Computed values

crystal	symmetry	case	theory	remark	log10 of the vacancies per host atom needed to trap half of the F (100 °C)	log10 of the vacancies per host atom needed to trap half of the F (400 °C)	log10 of the vacancies per host atom needed to trap half of the F (800 °C)
Nb2N	P-31m, trigonal	F trapped at a vacancy of Nb	PBEsol on rescaled r2SCAN geometries	not checked against measurements	-34.8	-19.5	-12.3
CoSi2	Fm-3m, cubic	F trapped at a vacancy of Si	r2SCAN+rVV10 on rescaled r2SCAN geometries	not checked against measurements	-15.0	-8.1	-4.9